Calculated properties

Mg2ZrNi4Ge in P4/mmm / PBEsol / elastic tensor component C33 147.5 GPa / elastic tensor component C44 48.54 GPa / ν_VRH 0.368 / aggregate compressional wave velocity VP 5.195 km s⁻¹ / aggregate shear-wave velocity VS 2.376 km s⁻¹ / Debye temperature from elastic constants 333.1 K
rhombohedral W4Mo3 in R-3m, rhombohedral / HSE06 / elastic tensor component C33 503.4 GPa / elastic tensor component C44 179.6 GPa / ν_VRH 0.279 / aggregate compressional wave velocity VP 5.845 km s⁻¹ / aggregate shear-wave velocity VS 3.234 km s⁻¹ / Debye temperature from elastic constants 428.8 K
tetragonal VMoPt8 in P4/m, tetragonal / r2SCAN / elastic tensor component C33 387.9 GPa / elastic tensor component C44 137.7 GPa / ν_VRH 0.330 / aggregate compressional wave velocity VP 4.706 km s⁻¹ / aggregate shear-wave velocity VS 2.371 km s⁻¹ / Debye temperature from elastic constants 321.1 K
rhombohedral Mg2YSbO6 in R3, rhombohedral / r2SCAN / elastic tensor component C33 236.6 GPa / elastic tensor component C44 88.73 GPa / ν_VRH 0.267 / aggregate compressional wave velocity VP 7.226 km s⁻¹ / aggregate shear-wave velocity VS 4.073 km s⁻¹ / Debye temperature from elastic constants 595.2 K
rhombohedral Sc2SeTe2 in R-3m, rhombohedral / r2SCAN+rVV10 / elastic tensor component C33 44.28 GPa / elastic tensor component C44 13.71 GPa / ν_VRH 0.227
benitoite-type BaSi4O9 / r2SCAN / elastic tensor component C33 308.7 GPa / elastic tensor component C44 73.95 GPa / ν_VRH 0.265 / aggregate compressional wave velocity VP 8.236 km s⁻¹ / aggregate shear-wave velocity VS 4.654 km s⁻¹ / Debye temperature from elastic constants 667.5 K
RbK2Cu3Sb2 in R-3m, on the lattice of RbK2Cu3As2 / PBEsol / elastic tensor component C33 71.95 GPa / elastic tensor component C44 22.83 GPa / ν_VRH 0.307 / aggregate compressional wave velocity VP 3.578 km s⁻¹ / aggregate shear-wave velocity VS 1.889 km s⁻¹ / Debye temperature from elastic constants 217.2 K
tetragonal SrY2F8 in P4/mmm, tetragonal / vdW-DF-C09 / elastic tensor component C33 103.7 GPa / elastic tensor component C44 28.24 GPa / ν_VRH 0.275 / aggregate compressional wave velocity VP 5.405 km s⁻¹ / aggregate shear-wave velocity VS 3.012 km s⁻¹ / Debye temperature from elastic constants 403.3 K